DFT results

orthorhombic cadmium metaborate in No. 66 | r2SCAN meta-GGA | median ħω of optical transitions 12.90 eV
rhombohedral KBiSeTe in No. 160 | HSE06 hybrid DFT | E_f -0.76 eV/atom